DFT results

TiAl3-type Pd₃In was studied in r²SCAN, where its bulk resistivity at room temperature equals 4 uOhm cm.

LaRu2As2 (I4/mmm) was studied in r²SCAN, where its bulk resistivity at room temperature equals 85 uOhm cm.

Within GGA-PBEsol, Y₂PPo (R3̄m, no. 166) is found to have a bulk resistivity at room temperature of 27 uOhm cm.

CoCu₂Be₂ (I4/mmm, no. 139) was studied in GGA-PBEsol, where its bulk resistivity at room temperature equals 5 uOhm cm.

Within r²SCAN, Pt₄ZnInSi (P4/mmm, no. 123) is found to have a bulk resistivity at room temperature of 6 uOhm cm.

Zr₂GeTe₂ (R3̄m, no. 166) was studied in r²SCAN, where its bulk resistivity at room temperature equals 27 uOhm cm.

Hf₂GeTe₂ (R3̄m, no. 166) was studied in GGA-PBEsol, where its bulk resistivity at room temperature equals 21 uOhm cm.

L12 LaPb₃ was studied in r²SCAN, where its bulk resistivity at room temperature equals 24 uOhm cm.

Within GGA-PBEsol, Ca₂MgCd (P4/mmm, no. 123) is found to have a bulk resistivity at room temperature of 13 uOhm cm.

Within GGA-PBEsol, SrAgH (Cmcm, no. 63) is found to have a bulk resistivity at room temperature of 43 uOhm cm.

Within r²SCAN, Li₅MgSi₂ (P4̄m2, no. 115) is found to have a bulk resistivity at room temperature of 16 uOhm cm.

Within r²SCAN, ZrNiBe₄ (P6̄m2, no. 187) is found to have a bulk resistivity at room temperature of 23 uOhm cm.

LiRuAs (P4/nmm, no. 129) was studied in GGA-PBEsol, where its bulk resistivity at room temperature equals 23 uOhm cm.

PtTe (R3̄m, no. 166) was studied in r²SCAN, where its bulk resistivity at room temperature equals 13 uOhm cm.